{"compound": "monoclinic Au₂LiNaBr₄", "space_group": "No. 10", "method": "DFT-PBEsol", "average volume per atom [Å^3/atom]": 29.4}